Within PBEsol on HSE06 geometries, the (P_Si + Cl_C) complex in 4H-SiC (4H polytype, charge -1, spin 1/2, on the hexagonal site of C and the quasi-cubic site of Si, about C1 symmetry, nucleus: Si with 4 C at 1.88 to 1.89 Å, 2.68 Å from the atom with the most spin) (remark: the isotropic part lacks core polarization) is found to have an isotropic ²⁹Si hyperfine coupling a of -26.8 MHz and an axial ²⁹Si hyperfine coupling b (A∥ = a + 2b) of -1.60 MHz.